Calculated properties

- Be2Sn3Se3S3Cl4 [P-1, #2], (1 0 -3) face: r²SCAN surface energy 0.10 J/m²
- GdAg8CuHg14Ga8S32 [P1, #1]: r²SCAN density 6.03 g/cm³, energy above competing phases 34 meV/atom, cohesive energy 2.90 eV/atom
- MnFe2S4 [I-4]: r²SCAN bulk modulus 36 GPa
- Li2AcInSe4 [P3_121, #152]: r²SCAN volume 26.8 Å³ per atom
- Sr6Hf4Ti5O24 [Cm, #8]: r²SCAN bulk modulus 164 GPa
- beta-GaS: HSE calculated least direct gap 2.56 eV; vs measured: smallest direct gap = 3.05 eV (hexagonal)
- Cs2HfO2(O2) [C2/c, #15]: HSEsol calculated band gap 5.41 eV
- BaSrScGaSnO3 [P4/nmm, #129]: r²SCAN magnetic moment 0.00 μB per atom
- RbAlP2 [P212121], (001) surface: r²SCAN ionization energy 1.74 eV
- Ga23Ge2As12P11 [P3m1, #156], (01-14) face: r²SCAN surface energy 0.82 J/m²
- Fe3Co4Zn [P4/mmm]: r²SCAN volume 11.3 Å³ per atom
- Cs3LiGe4O10 [P-42_1m, #113]: HSE volume 20.1 Å³ per atom